First-principles data

compound, space group, functional, result
Y6InSi2Se3, "C2/m, monoclinic", r2SCAN+rVV10, Fermi-level density of states 0.34 per eV per atom
Ni5IrZn4, "P4/mmm, tetragonal", r2SCAN meta-GGA, L* value 83; a* value -2; color parameter b* 8; C* 8
RbTl2PaTe4, "P2/m, monoclinic", r2SCAN+rVV10, me* 6.40 m0
Ba9Bi3N2, "P-3m1, trigonal", r2SCAN+rVV10, magnetization M 0.07 μB/atom
Zn2GeSiAs4, "I-42m, tetragonal", r2SCAN meta-GGA, average Bader charge of Zn 0.56 e; average Bader charge of Ge 0.54 e; average Bader charge of Si 1.18 e; average Bader charge of As -0.71 e
Ti2FeAl3, "P63/mmc, hexagonal", r2SCAN meta-GGA, largest magnetic moment from the spin density integrated over an atomic sphere 2.32 μB; total energy of the lowest non-AM ordering minus that of the lowest AM ordering -28 meV per magnetic atom
ZrPtZn11, "C2/m, monoclinic", r2SCAN meta-GGA, N(EF) including spin-orbit coupling 0.28 per eV per atom; cohesive energy including spin-orbit coupling 2.32 eV atom⁻¹
Ag4ZnIn, "C2/m, monoclinic", r2SCAN meta-GGA, elastic stiffness constant C11 159 GPa; elastic stiffness constant C12 48.9 GPa; elastic stiffness constant C13 70.9 GPa; elastic stiffness constant C22 151 GPa; elastic stiffness constant C23 84.6 GPa; elastic stiffness constant C33 120 GPa
SrCu3Zn2, Cmcm, r2SCAN meta-GGA, compression modulus 72 GPa
BaAu2F12, "P-4m2, tetragonal", r2SCAN+rVV10, V/N 16.8 Å³ per atom
TaRh6Ga5, Cmmm, r2SCAN meta-GGA, V/N 14.0 Å³ per atom
Ta3V3Sn2, "R32, rhombohedral", r2SCAN meta-GGA, Fermi-level density of states 0.99 per eV per atom